First-principles data

lithium hexafluorostannate (Li2SnF6) (P321, trigonal), biaxial ε∥ = +2%, (10-10) plane
functional: r²SCAN
c: 4.728 Å
crystal density: 3.931 g cm⁻³
mean nearest-neighbor separation: 1.965 Å
d_min(Sn–first shell): 1.967 Å
maximum first-shell bond length around tin: 1.982 Å
lattice strain Δd/d0 of the (10-10) planes: -1.426 %